With DFT (r2SCAN), we obtain for La4O2Se3 [C2/m] a CIE 1976 lightness of 42, a CIELAB a* of -3, a CIELAB yellow-blue coordinate b* of -9 and a C*ab of 9. Calculations on C12H12BrIO2 [P-1] with r2SCAN+rVV10 yield an electron effective mass of 10.00 mₑ. With r2SCAN+rVV10, we obtain for RbCmS4 [P4/nbm] an avg. Bader charge (Rb) of 0.82 e, a mean net Bader charge per curium atom of 1.82 e and an avg. Bader charge (S) of -0.66 e. With r2SCAN+U, we obtain for NpMnKO6 [P312] a mean atomic volume of 15.6 Å³/atom. With DFT (r2SCAN), we obtain for Er2O2CN2 [P-3m1] a mean atomic volume of 13.4 Å³/atom. With DFT (r2SCAN), we obtain for Al2GaCuRh2Hf3 [Amm2] an avg. Bader charge (Hf) of 1.61 e, an avg. Bader charge (Rh) of -2.31 e, an avg. Bader charge (Cu) of -2.01 e, an avg. Bader charge (Ga) of -0.36 e and an avg. Bader charge (Al) of 1.07 e. With r2SCAN+rVV10, we obtain for Sr2MgP2 [Ibam] a mean atomic volume of 26.3 Å³/atom. With r2SCAN + SOC, we obtain for Ga2Tl2Sb2O7 [P-3m1] a bandgap (r2SCAN, SOC included) of 3.19 eV. Calculations on TcSeS [F-43m] with DFT (r2SCAN) yield an electron effective mass of 0.42 mₑ. With r2SCAN+rVV10, we obtain for PuCeRb2S4 [P2/m] an energy above hull (E_hull) of 0.0 meV per atom, a cohesive energy (E_coh) of 4.79 eV atom⁻¹ and a density of 4.89 g/cm3. With DFT (r2SCAN), we obtain for Cu2Mg3P3O12 [C2/c] an E_form of -2.41 eV atom⁻¹. Calculations on Y2InAs [R-3m] with r2SCAN+rVV10 yield a free-carrier plasma energy without interband screening of 3.99 eV, a minimum Drude plasma frequency over polarization directions of 3.25 eV, a position of the lowest plasmon resonance of 13.98 eV, a percentage of solar radiation absorbed by an opaque slab of 55 %, a daylight transmission at 10 nm thickness of 34 % and a spectral extent of optical hyperbolicity of 0.00 eV. With hybrid DFT (HSE06), we obtain for OsLu2Ba3O9 [P-3m1] a calculated minimum direct band gap of 1.14 eV. With DFT (r2SCAN), we obtain for V2SrCs2O7 [C2/c] a magnitude of the Sr quadrupole coupling constant of 26.0 MHz, a highest-frequency Sr NQR line of 4.13 MHz, an electric field gradient (EFG) Vzz at vanadium nuclei of 4.70 ×10²¹ V/m², a V quadrupolar asymmetry parameter ηQ of 0.23, a magnitude of the V quadrupole coupling constant of 5.90 MHz and a highest-frequency V NQR line of 1.26 MHz. With DFT (r2SCAN), we obtain for WLi4O5 [P-1] an electron DOS effective mass of 7.7 mₑ, a conduction band effective density of states Nc at room temperature of 5.4e+20 cm^-3, an energy difference between the first and second conduction bands of 0.10 eV, an effective mass of a hole (m*h) of 4.0 mₑ, a valence band DOS mass of 9.2 mₑ and a hole effective density of states (Nv) at room temperature of 7e+20 cm^-3. With r2SCAN+U, we obtain for PtCoO4 [Fdd2] an elastic constant C11 of 230 GPa, an elastic constant C12 of 189 GPa, an elastic constant C13 of 94.3 GPa, an elastic constant C22 of 318 GPa, an elastic constant C23 of 141 GPa and an elastic constant C33 of 460 GPa. Calculations on Ga5PdIr4 [P4/mmm] with DFT (r2SCAN) yield a real part of the dielectric function at 633 nm of -0.44 and an absorptive part ε2 of the complex permittivity for 633 nm light of 14. With r2SCAN+rVV10, we obtain for Cr2K2AsSe6 [C2/m] a shortest Cr–Se bond length of 2.53 Å, a shortest As–Se bond length of 2.61 Å and a shortest K–Se bond length of 3.24 Å. Calculations on C8H2CdCl2O4 [P2_1/c] with r2SCAN+rVV10 yield an E_form of -0.54 eV atom⁻¹. Calculations on NaSn [I41/acd] with DFT (r2SCAN) yield an elastic constant C11 of 32.9 GPa, an elastic constant C12 of 10.4 GPa, an elastic constant C13 of 13.5 GPa, an elastic constant C33 of 33.4 GPa, an elastic constant C44 of 14.1 GPa and an elastic constant C66 of 11.7 GPa. With DFT (r2SCAN), we obtain for Hf2ScMgN4 [Imma] a reflectance at 450 nm of 16 %, a reflectance at 550 nm of 6 %, a reflectance at 633 nm of 6 % and a reflectance at 650 nm of 17 %. With r2SCAN+rVV10, we obtain for Cs2GeTe2S [C2/m] a Bader volume averaged over Cs sites of 40.9 Å3, a Bader volume averaged over Ge sites of 17.5 Å3, a Bader volume averaged over Te sites of 55.8 Å3 and a Bader volume averaged over S sites of 35.1 Å3. With DFT (r2SCAN), we obtain for Al6FeSi2 [P-62m] a Fe 3d PDOS at EF (states/eV/Fe atom) of 0.36, an Al 3p PDOS at EF (states/eV/Al atom) of 0.10 and a Si 3p PDOS at EF (states/eV/Si atom) of 0.16. With DFT (r2SCAN), we obtain for cubic Laves phase Mg2La a shortest Mg–Mg distance of 3.11 Å and a shortest La–Mg bond length of 3.64 Å. Calculations on RhNbP2 [Pnma] with DFT (r2SCAN) yield an incompressibility of 196 GPa. With r2SCAN+rVV10, we obtain for MoTaSe2S2 [P-6m2] a shortest Ta–S bond length of 2.47 Å and a shortest Mo–Se bond length of 2.53 Å. Calculations on C16H16CuO4 [P-1] with r2SCAN+rVV10 yield a magnetic moment per atom of 0.03 μB/atom. With DFT (r2SCAN), we obtain for AlFe8Y3 [R3m] a magnetic moment per atom of 0.00 μB/atom. Calculations on CaSr2S3 [P-3m1] with r2SCAN+rVV10 yield an energy above hull (E_hull) of 12 meV per atom, a cohesive energy (E_coh) of 5.03 eV atom⁻¹ and a density of 3.35 g/cm3. With r2SCAN+rVV10, we obtain for Rb2UO2S2 [C2/m] an electron DOS effective mass of 27 mₑ, a conduction band effective density of states Nc at room temperature of 3.6e+21 cm^-3, an energy difference between the first and second conduction bands of 0.00 eV, an effective mass of a hole (m*h) of 5.9 mₑ, a valence band DOS mass of 12 mₑ and a hole effective density of states (Nv) at room temperature of 1.1e+21 cm^-3. Calculations on InK6Te4Cl [P6_3mc] with r2SCAN+rVV10 shifted to the HSE06 gap yield a refractive index in the long-wavelength limit of 2.08, a high-frequency dielectric constant of 4.31, a n(589 nm) of 2.21, a birefringence Δn at long wavelengths of 0.005, a Δn at 589 nm of 0.011 and an Abbe number of 9.7. With DFT (r2SCAN), we obtain for K3Li2RuF9 [P-3m1] a shortest Li–F bond length of 1.84 Å, a shortest Ru–F bond length of 1.92 Å and a shortest K–F bond length of 2.68 Å.